Computed values

wurtzite gallium nitride, O_N–Sn_Ga complex / r2SCAN / (+2/0) defect level above the top of the valence band: 1.88 eV
Ge5Si11 (space group Cm), As on Ge's site, site 2a at 0.87 0 0.06 / r²SCAN with HSE06 band edges / (+1/0) defect level above the top of the valence band: 1.02 eV / (+1/0) defect level below the bottom of the conduction band: 0.03 eV
diamond cubic Si (space group Fd-3m), B on Si's site next to interstitial Mn / HSE06 / (+1/0) defect level above the top of the valence band: 0.78 eV / (+1/0) defect level below the bottom of the conduction band: 0.36 eV
lithium hexafluorogermanate (Li2GeF6) (space group No. 136), Sb_Ge defect / r²SCAN with HSE06 band edges / (+1/0) defect level above the top of the valence band: 5.41 eV / (+1/0) defect level below the bottom of the conduction band: 3.40 eV / (0/−1) defect level above the top of the valence band: 5.74 eV / (0/−1) defect level below the bottom of the conduction band: 3.07 eV
boron nitride (BN) (space group No. 216), C_N–V_B complex / r2SCAN (remark: C_N–v_B can rearrange into a lower defect) / (0/−1) defect level above the top of the valence band: 1.49 eV / (−1/−2) defect level above the top of the valence band: 2.21 eV
Sr3B6O11F2 (space group No. 4), V_O defect, 2a site at (0.31, 0.02, 0.69) / r²SCAN with HSE06 band edges (remark: further charges may be stable) / (+2/0) defect level above the top of the valence band: 3.58 eV / (+2/0) defect level below the bottom of the conduction band: 3.66 eV
Cu2InGaTe2Se2 (space group No. 5), F_Se defect / r²SCAN+rVV10 with HSE06 band edges / (+1/−1) defect level above the top of the valence band: 0.58 eV / (+1/−1) defect level below the bottom of the conduction band: 0.40 eV
fluorite calcium fluoride, Y_Ca–V_F complex / r2SCAN / (+2/+1) defect level above the top of the valence band: 5.76 eV / (+1/0) defect level above the top of the valence band: 6.59 eV / (0/−1) defect level above the top of the valence band: 7.91 eV